{"compound": "monoclinic Cs2Mg3SnAs4", "space_group": "Cm", "system": "Mössbauer hyperfine parameters of 119Sn", "method": "r²SCAN+rVV10", "Sn isomer shift δ (vs. CaSnO3 or SnO2) [mm/s]": 1.74, "quadrupole splitting (QS) at the Sn site [mm/s]": 0.77, "EFG Vzz (Sn) [×10²¹ V/m²]": -8.19, "EFG asymmetry (Sn)": 0.95}
{"compound": "orthorhombic V6GaSn", "space_group": "Amm2", "system": "Mössbauer hyperfine parameters of 119Sn", "method": "r²SCAN", "Sn isomer shift δ (vs. CaSnO3 or SnO2) [mm/s]": 1.47, "quadrupole splitting (QS) at the Sn site [mm/s]": 0.03, "EFG Vzz (Sn) [×10²¹ V/m²]": -0.37, "EFG asymmetry (Sn)": 0.52}
{"compound": "hexagonal Hf5Sn3N", "space_group": "P63/mcm", "system": "Mössbauer hyperfine parameters of 119Sn", "method": "r²SCAN", "Sn isomer shift δ (vs. CaSnO3 or SnO2) [mm/s]": 1.62, "quadrupole splitting (QS) at the Sn site [mm/s]": 1.35, "EFG Vzz (Sn) [×10²¹ V/m²]": -14.9, "EFG asymmetry (Sn)": 0.77}
{"compound": "monoclinic Cs2SnP2Se6", "space_group": "P21/c", "system": "Mössbauer hyperfine parameters of 119Sn", "method": "r²SCAN+rVV10", "Sn isomer shift δ (vs. CaSnO3 or SnO2) [mm/s]": 3.54, "quadrupole splitting (QS) at the Sn site [mm/s]": 0.78, "EFG Vzz (Sn) [×10²¹ V/m²]": -9.40, "EFG asymmetry (Sn)": 0.10}
{"compound": "rhombohedral Mg3Rh4Sn", "space_group": "R-3m", "system": "Mössbauer hyperfine parameters of 119Sn", "method": "r²SCAN", "Sn isomer shift δ (vs. CaSnO3 or SnO2) [mm/s]": 1.28, "quadrupole splitting (QS) at the Sn site [mm/s]": 0.10, "EFG Vzz (Sn) [×10²¹ V/m²]": -1.17, "EFG asymmetry (Sn)": 0.00}
{"compound": "monoclinic Ti8PdSn2", "space_group": "C2/m", "system": "Mössbauer hyperfine parameters of 119Sn", "method": "r²SCAN", "Sn isomer shift δ (vs. CaSnO3 or SnO2) [mm/s]": 1.58, "quadrupole splitting (QS) at the Sn site [mm/s]": 0.25, "EFG Vzz (Sn) [×10²¹ V/m²]": -2.60, "EFG asymmetry (Sn)": 0.97}
{"compound": "tetragonal Ga2SnSb", "space_group": "I-42d", "system": "Mössbauer hyperfine parameters of 119Sn", "method": "r²SCAN+rVV10", "Sn isomer shift δ (vs. CaSnO3 or SnO2) [mm/s]": 2.06, "quadrupole splitting (QS) at the Sn site [mm/s]": -0.41, "EFG Vzz (Sn) [×10²¹ V/m²]": 4.94, "EFG asymmetry (Sn)": 0.00}
{"compound": "stannite Cu2ZnSnSe4", "system": "Mössbauer hyperfine parameters of 119Sn", "method": "r²SCAN", "Sn isomer shift δ (vs. CaSnO3 or SnO2) [mm/s]": 1.92, "quadrupole splitting (QS) at the Sn site [mm/s]": -0.10, "EFG Vzz (Sn) [×10²¹ V/m²]": 1.22, "EFG asymmetry (Sn)": 0.00}
{"compound": "orthorhombic NiFeSnO4", "space_group": "Imma", "system": "Mössbauer hyperfine parameters of 119Sn", "method": "r²SCAN", "Sn isomer shift δ (vs. CaSnO3 or SnO2) [mm/s]": 0.33, "quadrupole splitting (QS) at the Sn site [mm/s]": -0.74, "EFG Vzz (Sn) [×10²¹ V/m²]": 7.82, "EFG asymmetry (Sn)": 0.94}
{"compound": "monoclinic Ag3SnSe2S2", "space_group": "C2", "system": "Mössbauer hyperfine parameters of 119Sn", "method": "r²SCAN+rVV10", "Sn isomer shift δ (vs. CaSnO3 or SnO2) [mm/s]": 1.61, "quadrupole splitting (QS) at the Sn site [mm/s]": 0.02, "EFG Vzz (Sn) [×10²¹ V/m²]": -0.29, "EFG asymmetry (Sn)": 0.32}
{"compound": "orthorhombic Sr5Sn2Sb6", "space_group": "Pbam", "system": "Mössbauer hyperfine parameters of 119Sn", "method": "r²SCAN+rVV10", "Sn isomer shift δ (vs. CaSnO3 or SnO2) [mm/s]": 1.93, "quadrupole splitting (QS) at the Sn site [mm/s]": 0.27, "EFG Vzz (Sn) [×10²¹ V/m²]": -3.12, "EFG asymmetry (Sn)": 0.47}
{"compound": "Sc2FeSnC", "space_group": "P4/mmm", "system": "119Sn Mössbauer spectrum", "method": "r²SCAN", "Sn isomer shift δ (vs. CaSnO3 or SnO2) [mm/s]": 1.81, "quadrupole splitting (QS) at the Sn site [mm/s]": 0.62, "EFG Vzz (Sn) [×10²¹ V/m²]": -7.53, "EFG asymmetry (Sn)": 0.05}
{"compound": "trigonal CsScSn2Cl8", "space_group": "P-3", "system": "Mössbauer hyperfine parameters of 119Sn", "method": "r²SCAN+rVV10", "Sn isomer shift δ (vs. CaSnO3 or SnO2) [mm/s]": 4.00, "quadrupole splitting (QS) at the Sn site [mm/s]": 2.01, "EFG Vzz (Sn) [×10²¹ V/m²]": -24.2, "EFG asymmetry (Sn)": 0.00}
{"compound": "orthorhombic Mg14VSn", "space_group": "Amm2", "system": "Mössbauer hyperfine parameters of 119Sn", "method": "r²SCAN", "Sn isomer shift δ (vs. CaSnO3 or SnO2) [mm/s]": 2.09, "quadrupole splitting (QS) at the Sn site [mm/s]": 0.63, "EFG Vzz (Sn) [×10²¹ V/m²]": -6.75, "EFG asymmetry (Sn)": 0.89}
{"compound": "tetragonal TiTaSn4", "space_group": "I4/mcm", "system": "Mössbauer hyperfine parameters of 119Sn", "method": "r²SCAN", "Sn isomer shift δ (vs. CaSnO3 or SnO2) [mm/s]": 2.05, "quadrupole splitting (QS) at the Sn site [mm/s]": 1.94, "EFG Vzz (Sn) [×10²¹ V/m²]": -22.8, "EFG asymmetry (Sn)": 0.41}
{"compound": "La12Ni6Sn", "space_group": "Im-3", "system": "119Sn Mössbauer spectrum", "method": "r²SCAN", "Sn isomer shift δ (vs. CaSnO3 or SnO2) [mm/s]": 1.85, "quadrupole splitting (QS) at the Sn site [mm/s]": 0.00}
{"compound": "hexagonal Ti4SnC2Sb", "space_group": "P-6m2", "system": "Mössbauer hyperfine parameters of 119Sn", "method": "r²SCAN", "Sn isomer shift δ (vs. CaSnO3 or SnO2) [mm/s]": 2.05, "quadrupole splitting (QS) at the Sn site [mm/s]": 2.51, "EFG Vzz (Sn) [×10²¹ V/m²]": -30.3, "EFG asymmetry (Sn)": 0.00}
{"compound": "ScIn2Sn", "space_group": "P4/mmm", "system": "119Sn Mössbauer spectrum", "method": "r²SCAN", "Sn isomer shift δ (vs. CaSnO3 or SnO2) [mm/s]": 2.37, "quadrupole splitting (QS) at the Sn site [mm/s]": -1.71, "EFG Vzz (Sn) [×10²¹ V/m²]": 20.7, "EFG asymmetry (Sn)": 0.00}
{"compound": "tetragonal Ca2Ir4SnGe3", "space_group": "P-4m2", "system": "Mössbauer hyperfine parameters of 119Sn", "method": "r²SCAN", "Sn isomer shift δ (vs. CaSnO3 or SnO2) [mm/s]": 1.53, "quadrupole splitting (QS) at the Sn site [mm/s]": 0.91, "EFG Vzz (Sn) [×10²¹ V/m²]": -11.0, "EFG asymmetry (Sn)": 0.00}
{"compound": "hexagonal CaLaPd4Sn2", "space_group": "P-6m2", "system": "Mössbauer hyperfine parameters of 119Sn", "method": "r²SCAN", "Sn isomer shift δ (vs. CaSnO3 or SnO2) [mm/s]": 1.70, "quadrupole splitting (QS) at the Sn site [mm/s]": -1.35, "EFG Vzz (Sn) [×10²¹ V/m²]": 16.3, "EFG asymmetry (Sn)": 0.00}
{"compound": "cubic Pu3SnC", "space_group": "Pm-3m", "system": "Mössbauer hyperfine parameters of 119Sn", "method": "r²SCAN", "Sn isomer shift δ (vs. CaSnO3 or SnO2) [mm/s]": 1.69, "quadrupole splitting (QS) at the Sn site [mm/s]": 0.00}
{"compound": "monoclinic Mg2In8Sn", "space_group": "C2/m", "system": "Mössbauer hyperfine parameters of 119Sn", "method": "r²SCAN", "Sn isomer shift δ (vs. CaSnO3 or SnO2) [mm/s]": 2.46, "quadrupole splitting (QS) at the Sn site [mm/s]": -0.40, "EFG Vzz (Sn) [×10²¹ V/m²]": 4.68, "EFG asymmetry (Sn)": 0.34}
{"compound": "hexagonal Zr5Sn3C", "space_group": "P63/mcm", "system": "Mössbauer hyperfine parameters of 119Sn", "method": "r²SCAN", "Sn isomer shift δ (vs. CaSnO3 or SnO2) [mm/s]": 1.73, "quadrupole splitting (QS) at the Sn site [mm/s]": 1.39, "EFG Vzz (Sn) [×10²¹ V/m²]": -15.3, "EFG asymmetry (Sn)": 0.78}
{"compound": "SnTa2O6", "space_group": "C2/c", "system": "119Sn Mössbauer spectrum", "method": "r²SCAN", "Sn isomer shift δ (vs. CaSnO3 or SnO2) [mm/s]": 3.43, "quadrupole splitting (QS) at the Sn site [mm/s]": 1.73, "EFG Vzz (Sn) [×10²¹ V/m²]": -20.6, "EFG asymmetry (Sn)": 0.25}
{"compound": "rhombohedral EuSn2I6", "space_group": "R-3m", "system": "Mössbauer hyperfine parameters of 119Sn", "method": "r²SCAN+rVV10", "Sn isomer shift δ (vs. CaSnO3 or SnO2) [mm/s]": 4.06, "quadrupole splitting (QS) at the Sn site [mm/s]": -0.08, "EFG Vzz (Sn) [×10²¹ V/m²]": 0.95, "EFG asymmetry (Sn)": 0.00}
{"compound": "orthorhombic Sr2SnS4", "space_group": "Pnma", "system": "Mössbauer hyperfine parameters of 119Sn", "method": "r²SCAN+rVV10", "Sn isomer shift δ (vs. CaSnO3 or SnO2) [mm/s]": 1.23, "quadrupole splitting (QS) at the Sn site [mm/s]": 0.31, "EFG Vzz (Sn) [×10²¹ V/m²]": -3.57, "EFG asymmetry (Sn)": 0.47}
{"compound": "orthorhombic ThZr2Sn", "space_group": "Cmcm", "system": "Mössbauer hyperfine parameters of 119Sn", "method": "r²SCAN", "Sn isomer shift δ (vs. CaSnO3 or SnO2) [mm/s]": 1.74, "quadrupole splitting (QS) at the Sn site [mm/s]": 0.01, "EFG Vzz (Sn) [×10²¹ V/m²]": -0.145, "EFG asymmetry (Sn)": 0.75}
{"compound": "tetragonal MnSn2Cl6", "space_group": "P42/mnm", "system": "Mössbauer hyperfine parameters of 119Sn", "method": "r²SCAN+rVV10", "Sn isomer shift δ (vs. CaSnO3 or SnO2) [mm/s]": 4.38, "quadrupole splitting (QS) at the Sn site [mm/s]": 0.19, "EFG Vzz (Sn) [×10²¹ V/m²]": -2.27, "EFG asymmetry (Sn)": 0.48}
{"compound": "hexagonal Mg3NiRu2Sn3", "space_group": "P-62m", "system": "Mössbauer hyperfine parameters of 119Sn", "method": "r²SCAN", "Sn isomer shift δ (vs. CaSnO3 or SnO2) [mm/s]": 1.61, "quadrupole splitting (QS) at the Sn site [mm/s]": -0.92, "EFG Vzz (Sn) [×10²¹ V/m²]": 11.1, "EFG asymmetry (Sn)": 0.02}
{"compound": "monoclinic Ba6Sn2P", "space_group": "P21/c", "system": "Mössbauer hyperfine parameters of 119Sn", "method": "r²SCAN", "Sn isomer shift δ (vs. CaSnO3 or SnO2) [mm/s]": 1.99, "quadrupole splitting (QS) at the Sn site [mm/s]": 0.38, "EFG Vzz (Sn) [×10²¹ V/m²]": 4.01, "EFG asymmetry (Sn)": 1}
{"compound": "triclinic Li2ThSnBr8", "space_group": "P-1", "system": "Mössbauer hyperfine parameters of 119Sn", "method": "r²SCAN+rVV10", "Sn isomer shift δ (vs. CaSnO3 or SnO2) [mm/s]": 4.21, "quadrupole splitting (QS) at the Sn site [mm/s]": 0.72, "EFG Vzz (Sn) [×10²¹ V/m²]": -7.98, "EFG asymmetry (Sn)": 0.75}
{"compound": "orthorhombic LaCu2SnN", "space_group": "Cmcm", "system": "Mössbauer hyperfine parameters of 119Sn", "method": "r²SCAN", "Sn isomer shift δ (vs. CaSnO3 or SnO2) [mm/s]": 1.92, "quadrupole splitting (QS) at the Sn site [mm/s]": 1.76, "EFG Vzz (Sn) [×10²¹ V/m²]": -21.2, "EFG asymmetry (Sn)": 0.06}